When Hf4PdPtNi2Si4 (space group Pm) is calculated with DFT (LDA), the volume is 16.6 Å³ per atom. We ran DFT-r2SCAN on the point defect Pt_Mn^{0} in Ba1 Mn1 O6 Pt1 (space group P312, trigonal) (54-atom supercell, referenced to the pure elements) and found that its formation energy is 4.24 eV. We ran DFT-r2SCAN on the (010) surface of H2PbAlO2F3 (space group P-1) (11.6 Å film) and found that its ionization potential is 7.09 eV. We ran r2SCAN+D3(BJ) on the Cu2 P2 Sn1(10-11) surface (space group P-3m1, trigonal) (t_film = 11.8 Å) and found that its surface energy is 0.82 J/m². When the point defect Zn_Al in Al1 Ge4 Hf2 (space group P-4m2, tetragonal) (25% Zn substitution) is calculated with DFT-HSE06, the density of states within about 0.4 eV of the Fermi level is 0.245 states/eV per atom. We ran DFT-r2SCAN on the Au2 La2 Ni1(001) surface (space group C2/m, monoclinic) (t_film = 10.5 Å) and found that its density of states within about 0.2 eV of the Fermi level is 0.843 states/eV per atom. We ran DFT-r2SCAN on the Br2 Ca1 Cl1 In1(110) surface (space group Cmcm, orthorhombic) (t_film = 12.2 Å) and found that its electron affinity is 2.76 eV. We ran DFT-PBEsol on the point defect V_Ga^{0} (8-fold site) in Ga4 Pt1 Ru3 (space group R-3m, rhombohedral) (32-atom supercell) (remark: doubtful: the average over energy may be far from the value at the Fermi level itself, and can even change the other way) and found that its density of states within about 0.4 eV of the Fermi level is 0.652 states/eV per atom. When the point defect Ga_B in AlB2-type MgB2 (space group P6/mmm, hexagonal) (substitution level 1/48) is calculated with DFT-r2SCAN, the substitution energy is 2.14 eV. When Ca1 I2 (space group R-3m, rhombohedral) is calculated with PET-OMat-S+D3(BJ) (machine-learned potential), the volume is 39.6 Å³ per atom. We ran BEEF-vdW on the N5 Nb3 Ti2(110) surface (space group I4/mmm, tetragonal) (t_film = 6.5 Å) and found that its work function is 3.33 eV. When the Fe4 Ga4 Y3(001) surface (space group I-43m, cubic) (t_film = 7.3 Å) is calculated with HSE12, the net magnetic moment is 1.00 μB per atom. We ran DFT-r2SCAN on Ag2 B1 Ba1 Se4 (space group I-42m, tetragonal) and found that its formation energy is -0.74 eV per atom. When Cu6 La1 Ni6 (space group C2/m, monoclinic) is calculated with DFT (LDA), the density of states within about 0.4 eV of the Fermi level is 0.832 states/eV per atom. When Br4 Cl2 Pd1 Rb2 (space group I4/mmm, tetragonal) is calculated with DFT-HSE06, the formation energy is -1.18 eV per atom. We ran r2SCAN+SOC on the point defect Zr_Nb in Mo6 Nb1 Ta1 Ti1 (space group Fmm2, orthorhombic) (substitution level 1/4) (remark: doubtful: it includes the strain energy of another functional's geometry) and found that its substitution energy is 0.68 eV. We ran DFT-HSE06 on the point defect N_O (next to 3 Lu) in Lu1 O6 Sc1 Y2 (space group P-6m2, hexagonal) (substitution level 1/18) (remark: doubtful: it includes the strain energy of another functional's geometry) and found that its substitution energy is 5.54 eV. We ran r2SCAN+D3(BJ) on a free-standing 2D crystal of Bi3 S4 (space group R-3m, rhombohedral) (1 layer thick) and found that its formation energy is -0.34 eV per atom. We ran HSEsol on Fe2 Pt1 Ta1 (space group I-4m2, tetragonal) and found that its net magnetic moment is 1.13 μB per atom. We ran r2SCAN+D3(BJ)-ATM on the (001) surface of BaAgBiS3 (space group P21/m) (8.8 Å film) and found that its electron affinity is 3.41 eV. When Hf substituting for V in VCl2I (space group Amm2) (1 in 8) is calculated with HSE06+D3(BJ), the net spin moment of the cell is 15 μB and the largest spin moment on one atom is 2.315 μB. When the Ca2 Ga2 Sr1 Zn2(11-20) surface (space group R-3m, rhombohedral) (t_film = 6.7 Å) is calculated with HSE12, the theoretical band gap is 0.00 eV. When the point defect Ge_Si in cubic perovskite SrSiO3 (substitution level 1/8) is calculated with r2SCAN+D3(BJ)-ATM, the substitution energy is 2.87 eV. When Ga2 Hf1 Zr2 (space group P4/mbm, tetragonal) is calculated with DFT-PBEsol, the density of states within about 0.2 eV of the Fermi level is 1.084 states/eV per atom.